Computed values

Compound & System & Functional & Remark & TS energy relative to separated reactants [eV] & Transition-state energy relative to the adsorbed state [eV] \\
\hline
non-crystalline SiO2 with 4.1 surface OH groups per square nanometer & reaction O-H* + Ru(EtCp)2 → O-Ru(EtCp)* + EtCpH (Ru(EtCp)2 = bis(ethylcyclopentadienyl)ruthenium) at a full inhibitor layer of (diethylamino)trimethylsilane (bound by SiMe3(NEt2) + H* → SiC3H9* + C4H11N; 2.8 per nm²), A = 1.45 nm² per cell & r2SCAN+rVV10 & not checked against measurements; from a constrained structure, not a true saddle; one patch of a glass that a learned potential made; the slab has a lower form & 4.93 & 5.54 \\